Simulation summary

* ZnF₃ (space group No. 221): r2SCAN EFG tensor eigenvalue V_zz for Zn 0.00 ×10²¹ V/m², EFG tensor eigenvalue V_zz for F 25.3 ×10²¹ V/m², η of the EFG at F 0.00